[hybrid DFT (HSE06)] substitutional fluorine on the sulfur sublattice of an unsupported 2H-MoS₂ monolayer at 4% tensile biaxial strain: favored charge state with the Fermi energy at the gap centre = 0.00 e, most positive stable charge state = 1 e, lowest accessible stable charge state q = 0.00 e
[rev-vdW-DF2] chlorine ad-atom on a single freestanding sheet of 2H-phase WTe₂ (remark: a further charge may be stable): favored charge state with the Fermi energy at the gap centre = -1 e
[dielectric-dependent range-separated hybrid r²SCAN] an adatom of Pd on free-standing monolayer GaS: favored charge state with the Fermi energy at the gap centre = 0.00 e, most positive stable charge state = 1 e, lowest accessible stable charge state q = -2 e
[hybrid DFT (HSE06)] NO on Se's site in free-standing monolayer 1T-PtSe2: favored charge state with the Fermi energy at the gap centre = 0.00 e, most positive stable charge state = 1 e, lowest accessible stable charge state q = -1 e